First-principles data

As3 Fe2 Ti4 (#38) by r²SCAN -> formation enthalpy -0.76 eV per atom